Calculated properties

Fe2Pd8Te (C2/m) by r2SCAN + SOC → iron orbital moment m_orb for the [−0.07 0 1] spin direction 0.052 Bohr magnetons, orbital magnetic moment of iron with spins along the b axis 0.052 Bohr magnetons